DFT results

Bi1 Ge1 Pt2 (Pbcm) was studied in HSE06 hybrid DFT, where its density of states N(E) averaged over approximately EF ± 0.4 eV equals 0.367 states/eV per atom.

Lu substituting for Ir in Nb3Ir (Pm-3n) (25% Lu) was studied in r2SCAN meta-GGA, where its density of states N(E) averaged over approximately EF ± 0.4 eV equals 0.822 states/eV per atom.